Formula	Theory	Remark	Inverse interface capacitance with relaxed ions [m²/F]	Added equivalent oxide thickness with relaxed ions [Å]
tetragonal ZrO₂(100) (distorted by relaxation)/IrO₂(100)	r2SCAN+rVV10	it rests on a soft mode; an idealized interface; this method failed its lab check	1.3	0.4
Zr₃GeO₈(101)/Pt(111)	r2SCAN+rVV10	an idealized interface; this method failed its lab check	1.1	0.4
P-3m1 Ca(OH)2(0001) on Im-3m W(110)	r2SCAN+rVV10	an idealized interface; this method failed its lab check	-3.0	-1.0
SrHfO₃(010)/Au(100)	r2SCAN+rVV10	an idealized interface; this method failed its lab check	0.0	0.0
trigonal GeO₂(101̄0)/Al(111)	r2SCAN+rVV10	an idealized interface; this method failed its lab check	-0.2	-0.1
MgO(100)/Ti(101̄0)	r2SCAN+rVV10	an idealized interface; this method failed its lab check	-2.1	-0.7
ferroelectric orthorhombic ZrO₂(100)/Ta(100)	r2SCAN+rVV10	an idealized interface; this method failed its lab check	-0.4	-0.1
LaOF(001)/WN(101̄0)	r2SCAN+rVV10	an idealized interface; this method failed its lab check	0.4	0.1
P42/nmc HfO2(101) on Fm-3m Ir(111)	r2SCAN+rVV10	it rests on a soft mode; an idealized interface; this method failed its lab check	0.8	0.3
hexagonal BN(0001)/1L SnS₂	r2SCAN+rVV10	an idealized interface; this method failed its lab check	7.7	2.7
Pca21 HfO2(210) on P-6m2 WC(11-20)	r2SCAN+rVV10	an idealized interface; this method failed its lab check	1.0	0.4
R-3c LaAlO3(11-20), distorted by relaxation, on Fm-3m TiN(100)	r2SCAN+rVV10	an idealized interface; this method failed its lab check	-1.2	-0.4
Fm-3m BaF2(111) on I4/mmm WSi2(110)	r2SCAN+rVV10	an idealized interface; this method failed its lab check	0.2	0.1
epitaxial CaF₂/Si(111)	r2SCAN+rVV10	an idealized interface; not checked against measurements	5.8	2.0
La₂Si₂O₇(001)/WN(101̄0)	r2SCAN+rVV10	an idealized interface; this method failed its lab check	2.8	1.0
R-3m YOF(0001) on monolayer MoSe2	r2SCAN+rVV10	an idealized interface; this method failed its lab check	10.3	3.6
CaZrO₃(010)/Pd(100)	r2SCAN+rVV10	it rests on a soft mode; an idealized interface; this method failed its lab check	0.3	0.1
P42/mnm MgF2(100) on P63/mmc Ti(10-10)	r2SCAN+rVV10	an idealized interface; this method failed its lab check	-3.4	-1.2
P4/nmm LaOF(001) on I41/amd Mo2N(001)	r2SCAN+rVV10	an idealized interface; this method failed its lab check	0.0	0.0
P63mc BeO(10-10) on P63/mmc Ru(10-10)	r2SCAN+rVV10	an idealized interface; this method failed its lab check	-0.8	-0.3
trigonal GeO₂(101̄0)/Mo₂N(101)	r2SCAN+rVV10	an idealized interface; this method failed its lab check	-2.1	-0.7
P42/nmc ZrO2(100), distorted by relaxation, on Fm-3m Ag(110)	r2SCAN+rVV10	it rests on a soft mode; an idealized interface; this method failed its lab check	3.9	1.4
C2/c Ta2O5(100) on Fm-3m Rh(111)	r2SCAN+rVV10	an idealized interface; this method failed its lab check	-1.2	-0.4
SiO₂(001) (I4̄2d) (distorted by relaxation)/cubic TaN(100)	r2SCAN+rVV10	an idealized interface; this method failed its lab check	1.7	0.6
trigonal La₂O₃(0001)/Al(100)	r2SCAN+rVV10	an idealized interface; this method failed its lab check	0.1	0.0
CaZrO₃(010)/Pt(100)	r2SCAN+rVV10	it rests on a soft mode; an idealized interface; this method failed its lab check	0.2	0.1
epitaxial SrZr₀.₇₅Ti₀.₂₅O₃/Ge(001), with 6 added O atoms	r2SCAN+rVV10	it rests on a soft mode; an idealized interface; not checked against measurements	6.4	2.2
trigonal Si₃N₄(101̄0)/Fe(110)	r2SCAN+rVV10	an idealized interface; this method failed its lab check	-0.9	-0.3
cubic ZrO₂(111) (distorted by relaxation)/Ir(111)	r2SCAN+rVV10	it rests on a soft mode; an idealized interface; this method failed its lab check	0.5	0.2
CaZrO₃(010)/WC(101̄0)	r2SCAN+rVV10	it rests on a soft mode; an idealized interface; this method failed its lab check	1.4	0.5
SiO₂(001) (P4₁2₁2)/Ta(100)	r2SCAN+rVV10	an idealized interface; this method failed its lab check	-2.3	-0.8
Pm-3m LaAlO3(110), distorted by relaxation, on Fm-3m Pd(110)	r2SCAN+rVV10	an idealized interface; this method failed its lab check	0.3	0.1